Calculated properties

DFT-PBEsol gives monoclinic Zn2Sb2O7 in No. 12 a harmonic average of the effective mass of holes over crystal directions of 2.674 m_e, a G_VRH of 25.85 GPa, a VRH Young's modulus of 69.59 GPa, a Γ-point frequency of the computational cell's topmost phonon branch of 893.1 cm⁻¹, a Poisson's ratio (Hill) of 0.346 and a polycrystalline longitudinal sound velocity of 4.634 km s⁻¹.

rVV10 gives CdGe2Cl6 in C2/m (remark: doubtful) a harmonic average of the effective mass of holes over crystal directions of 1.750 m_e.